intermediate formed during In–Sb scission of the InSb model cluster In(OH)2(H2O)-SbH2 by aqueous HBr, 3 further explicit waters, etchant at 1 mol/L, its parts already together, direct path with no adduct; at this point: with the bond whole and no new group other than water on the metal by B3LYP-D4/C-PCM => length of the In–Sb bond to the leaving group 2.825 Å
2nd TS of In-Sb scission in InSb wet etching (etchant HBr, water solvent, cluster model InCl2(H2O)-SbH2), 3 further explicit waters, etchant at 1 mol/L, its parts already together, a path on which the metal first binds the new group; at this point: H transfer by B3LYP-D4/C-PCM => length of the In–Sb bond to the leaving group 2.777 Å, modulus of the imaginary frequency ωi 473 cm⁻¹